Calculated properties

Within r²SCAN, CaIrO6Y2 (space group No. 14) is found to have an yttrium electric field gradient (Vzz) of -11.5 ×10²¹ V/m², an yttrium electric field gradient (EFG) asymmetry parameter of 0.66, a calcium electric field gradient (Vzz) of -1.84 ×10²¹ V/m², a calcium electric field gradient (EFG) asymmetry parameter of 0.45, a magnitude of the Ca quadrupole coupling constant of 1.81 MHz and a highest Ca NQR frequency of 0.380 MHz.
Within r²SCAN+U, Cl2CuK2O4S (space group No. 62) is found to have a copper electric field gradient (Vzz) of -13.6 ×10²¹ V/m², a copper electric field gradient (EFG) asymmetry parameter of 0.05, a magnitude of the Cu quadrupole coupling constant of 72.1 MHz, a highest Cu NQR frequency of 36.1 MHz, a sulfur electric field gradient (Vzz) of 2.19 ×10²¹ V/m² and a sulfur electric field gradient (EFG) asymmetry parameter of 0.82.
C8H9NO6 (space group No. 2) was studied in r²SCAN+rVV10, where its nitrogen electric field gradient (Vzz) equals -3.17 ×10²¹ V/m², its nitrogen electric field gradient (EFG) asymmetry parameter equals 0.87, its magnitude of the N quadrupole coupling constant equals 1.56 MHz and its highest N NQR frequency equals 1.52 MHz.
Within r²SCAN, Al3Cu2Zr2 (space group No. 63) is found to have a copper electric field gradient (Vzz) of -1.73 ×10²¹ V/m², a copper electric field gradient (EFG) asymmetry parameter of 0.89, a magnitude of the Cu quadrupole coupling constant of 9.22 MHz and a highest Cu NQR frequency of 5.18 MHz.
Within r²SCAN, Al2MgRh4Zn (space group No. 123) is found to have a zinc electric field gradient (Vzz) of 0.22 ×10²¹ V/m², a zinc electric field gradient (EFG) asymmetry parameter of 0.00, a magnitude of the Zn quadrupole coupling constant of 0.639 MHz and a highest Zn NQR frequency of 0.192 MHz.
LaPd2Si2 (space group No. 139) was studied in r²SCAN, where its lanthanum electric field gradient (Vzz) equals 0.02 ×10²¹ V/m², its silicon electric field gradient (Vzz) equals 1.63 ×10²¹ V/m² and its silicon electric field gradient (EFG) asymmetry parameter equals 0.00.
Within r²SCAN, Sr2In3Ge2 (space group C2/m) is found to have a strontium electric field gradient (Vzz) of 1.35 ×10²¹ V/m², a strontium electric field gradient (EFG) asymmetry parameter of 0.66, a magnitude of the Sr quadrupole coupling constant of 9.93 MHz, a highest Sr NQR frequency of 1.60 MHz, a germanium electric field gradient (Vzz) of 6.43 ×10²¹ V/m² and a germanium electric field gradient (EFG) asymmetry parameter of 0.76.
As3Ba3Ga (space group No. 62) was studied in r²SCAN+rVV10, where its gallium electric field gradient (Vzz) equals 2.03 ×10²¹ V/m², its gallium electric field gradient (EFG) asymmetry parameter equals 0.81, its magnitude of the Ga quadrupole coupling constant equals 8.41 MHz and its highest Ga NQR frequency equals 4.64 MHz.
Within r²SCAN, BaMo2O8Sr (space group No. 119) is found to have a barium electric field gradient (Vzz) of 5.01 ×10²¹ V/m², a barium electric field gradient (EFG) asymmetry parameter of 0.00, a magnitude of the Ba quadrupole coupling constant of 28.6 MHz, a highest Ba NQR frequency of 14.3 MHz, a strontium electric field gradient (Vzz) of 1.58 ×10²¹ V/m² and a strontium electric field gradient (EFG) asymmetry parameter of 0.00.
AcAlH8Na2 (space group No. 10) was studied in r²SCAN, where its sodium electric field gradient (Vzz) equals -1.03 ×10²¹ V/m², its sodium electric field gradient (EFG) asymmetry parameter equals 0.28, its magnitude of the Na quadrupole coupling constant equals 2.60 MHz, its highest Na NQR frequency equals 1.32 MHz, its actinium electric field gradient (Vzz) equals 30.5 ×10²¹ V/m² and its actinium electric field gradient (EFG) asymmetry parameter equals 0.65.
NbTaVW (space group No. 47) was studied in r²SCAN, where its tungsten electric field gradient (Vzz) equals 5.87 ×10²¹ V/m² and its tungsten electric field gradient (EFG) asymmetry parameter equals 0.17.
Ca2O6RuTi (space group No. 14) was studied in r²SCAN, where its calcium electric field gradient (Vzz) equals -1.97 ×10²¹ V/m², its calcium electric field gradient (EFG) asymmetry parameter equals 0.47, its magnitude of the Ca quadrupole coupling constant equals 1.95 MHz, its highest Ca NQR frequency equals 0.407 MHz, its titanium electric field gradient (Vzz) equals -0.69 ×10²¹ V/m² and its titanium electric field gradient (EFG) asymmetry parameter equals 0.68.
MgNi14V (space group No. 123) was studied in r²SCAN, where its magnesium electric field gradient (Vzz) equals 0.09 ×10²¹ V/m², its magnesium electric field gradient (EFG) asymmetry parameter equals 0.00, its magnitude of the Mg quadrupole coupling constant equals 0.441 MHz, its highest Mg NQR frequency equals 0.132 MHz, its vanadium electric field gradient (Vzz) equals -0.89 ×10²¹ V/m² and its vanadium electric field gradient (EFG) asymmetry parameter equals 0.00.
C20H36Cl2CuN12O8 (space group P-1) was studied in r²SCAN+rVV10, where its copper electric field gradient (Vzz) equals -7.23 ×10²¹ V/m², its copper electric field gradient (EFG) asymmetry parameter equals 0.11, its magnitude of the Cu quadrupole coupling constant equals 38.5 MHz, its highest Cu NQR frequency equals 19.3 MHz, its chlorine electric field gradient (Vzz) equals 0.51 ×10²¹ V/m² and its chlorine electric field gradient (EFG) asymmetry parameter equals 0.73.
Fe5P3Sr (space group No. 63) was studied in r²SCAN, where its strontium electric field gradient (Vzz) equals 1.14 ×10²¹ V/m², its strontium electric field gradient (EFG) asymmetry parameter equals 0.24, its magnitude of the Sr quadrupole coupling constant equals 8.44 MHz and its highest Sr NQR frequency equals 1.40 MHz.
Within r²SCAN, SrAuGa2Al (space group Imm2) is found to have a strontium electric field gradient (Vzz) of 3.92 ×10²¹ V/m², a strontium electric field gradient (EFG) asymmetry parameter of 0.05, a magnitude of the Sr quadrupole coupling constant of 28.9 MHz, a highest Sr NQR frequency of 4.82 MHz, an aluminum electric field gradient (Vzz) of -1.81 ×10²¹ V/m² and an aluminum electric field gradient (EFG) asymmetry parameter of 0.49.